trigonal Al1 B1 N6 Sc4 [P3m1]
functional: r2SCAN
formation energy: -1.43 eV/atom

tetragonal Al1 La1 Te3 [I-4m2]
functional: r2SCAN
remark: doubtful: it includes the strain energy of another functional's geometry
formation energy: -1.08 eV/atom

orthorhombic Al1 N3 Sc1 Y1 [Imm2]
functional: PET-OMat-S+D3(BJ) (machine-learned potential)
formation energy: -1.62 eV/atom

cubic hafnium oxide
functional: r2SCAN
formation energy: -3.85 eV/atom
experiment: HfO2 (phase not stated): formation enthalpy -1113.5 kJ/mol (298 K)

monoclinic Ge1 Si5 Ta1 W2 [Cm]
functional: r2SCAN
remark: doubtful: it includes the strain energy of another functional's geometry
formation energy: -0.25 eV/atom

trigonal S4 Sn1 Ti1 [P-3m1]
functional: PET-OMat-S (machine-learned potential)
remark: doubtful: it includes the strain energy of another functional's geometry
formation energy: -0.79 eV/atom

cubic I6 In1 Li2 Lu1 [Fm-3m]
functional: PBE
formation energy: -0.93 eV/atom

trigonal C3 Ge1 Sn2 [P3m1]
functional: LDA
remark: doubtful: it includes the strain energy of another functional's geometry
formation energy: 1.11 eV/atom

hexagonal Sc1 Ti6 V1 [P-6m2]
functional: PBE
formation energy: 0.09 eV/atom

rhombohedral F2 H2 Li1 Sc1 [R3m]
functional: PBE+D3(BJ)
formation energy: -1.90 eV/atom

tetragonal Cs1 O12 Os4 Rb1 [I-4m2]
functional: PBEsol
formation energy: -1.30 eV/atom

SnSi3C2Ge2 [Cm]
functional: PBE
remark: doubtful: it includes the strain energy of another functional's geometry
formation energy: 0.33 eV/atom

Zr2Ti2Pt3Si5 [C2]
functional: SCAN
remark: doubtful: it includes the strain energy of another functional's geometry
formation energy: -0.64 eV/atom

orthorhombic C1 Mo1 N2 Ta2 [Amm2]
functional: PBE
formation energy: -0.76 eV/atom

tetragonal Al1 La2 O6 Sc1 [P4/mmm]
functional: r2SCAN
remark: doubtful: it includes the strain energy of another functional's geometry
formation energy: -3.67 eV/atom

tetragonal Al2 Co1 Ni1 [P4/mmm]
functional: MACE-MPA-0 (machine-learned potential)
formation energy: -0.63 eV/atom